Simulation summary

When a surface Mo atom (bonded to 10 Mo, and to O of the adsorbate; 0.1 Å above the adsorbate-free surface's top heavy atom; one of 2 alike) beside reacted MoOCl4 (split into ClMoO (on Mo) and 3 × Cl (on Mo)) on bare Mo(110) surface (θ = 0.89 nm⁻²) is calculated with RPBE ΔSCF on r2SCAN+rVV10 geometries (remark: its lab check passed, but had no case like this; other products may be lower), the Mo 3d5/2 binding energy (referenced to the Fermi level, calibrated to one measured line) is 227.89 eV and the Mo 3d5/2 core-level shift with respect to the substrate line is -0.01 eV.